Crystal & Space group & System & Functional & γ$_{surf}$ [J m⁻²] \\
\hline
LiLaBi2 & P4/nmm & (102) surface & r²SCAN & 0.63 \\